LaPtSn in P-62m by GGA-PBEsol → shear modulus 49 GPa, Young's modulus 128 GPa
Sc4GeSe3 in Pm-3m by r2SCAN meta-GGA → shear modulus 56 GPa, Young's modulus 139 GPa